{"compound": "bare, unpassivated (100) MgO", "system": "F atom (bonded to Xe, and to Mg of the surface) of intact adsorbed XeF2, coverage 0.71 per nm²", "method": "r²SCAN+rVV10", "remark": "at best metastable, as a reacted form is lower", "F-Xe bond distance [angstrom]": 2.04, "bond length between adsorbate F and surface Mg [angstrom]": 2.13, "height relative to the topmost heavy atom of the surface before adsorption [angstrom]": 2.2}